r2SCAN ΔSCF on r2SCAN+rVV10 geometries run on (101) surface of α-cristobalite SiO2 with a single-silanol density of 4.9 nm⁻², O atom (in CHCl3MoO2; bonded to C and Mo; accepting an H bond from O; one of 2 alike) of the adsorbed product of the step O-MoCl4* + HCOOH → O-MoCl3(O2CH)* + HCl (earlier: MoCl5 binds at O-H and loses Cl as HCl), adsorbed at a surface density of 0.61 × 10¹⁴ per cm² (remark: its lab check passed, but had no case like this; the product may have lower forms) finished: O 1s core-electron binding energy (CEBE) from the adsorbate-free substrate's vacuum level on a scale anchored to one measured line = 538.81 eV, binding energy offset of the oxygen 1s photoemission peak from the substrate's own peak = 0.83 eV, initial-state contribution to the O 1s core-level shift relative to the substrate peak = 1.35 eV, final-state relaxation term in BE(O 1s) − BE(substrate O 1s) = -0.52 eV